We ran r2SCAN on Ca$_2$Cu$_3$Si in R-3m and found that its number of 3d electrons per copper atom in filled states is 9.8, its centroid of the occupied Cu 3d PDOS (E$_F$ = 0) is -3.21 eV, its number of 3p electrons per silicon atom in filled states is 3.7 and its centroid of the occupied Si 3p PDOS (E$_F$ = 0) is -3.11 eV.

We ran r2SCAN on GaTaO4 in C2/m and found that its number of 4s electrons per gallium atom in filled states is 0.5, its VBM-referenced center of mass of the occupied Ga 4s partial DOS is -5.62 eV, its number of 4p electrons per gallium atom in filled states is 0.7, its VBM-referenced center of mass of the occupied Ga 4p partial DOS is -3.56 eV, its number of 5d electrons per tantalum atom in filled states is 2.3 and its VBM-referenced center of mass of the occupied Ta 5d partial DOS is -3.37 eV.

We ran r2SCAN on Sc5Au6Al in Immm and found that its number of 3d electrons per scandium atom in filled states is 1.9, its centroid of the occupied Sc 3d PDOS (E$_F$ = 0) is -2.39 eV, its number of 5d electrons per gold atom in filled states is 9.6, its centroid of the occupied Au 5d PDOS (E$_F$ = 0) is -5.24 eV, its number of 3p electrons per aluminum atom in filled states is 2.7 and its centroid of the occupied Al 3p PDOS (E$_F$ = 0) is -3.79 eV.

When MnFe$_6$Ge$_6$ in Immm is calculated with r2SCAN, the number of 4p electrons per germanium atom in filled states is 3.0 and the centroid of the occupied Ge 4p PDOS (E$_F$ = 0) is -4.33 eV.